Simulation summary

rhombohedral InSc3S6 [R3] was studied in TASK, where its calculated difference between the minimum direct gap and the fundamental gap with the TASK functional equals 0.39 eV. Ba3Te2O9 [P63/mmc] was studied in TASK, where its calculated difference between the minimum direct gap and the fundamental gap with the TASK functional equals 0.00 eV.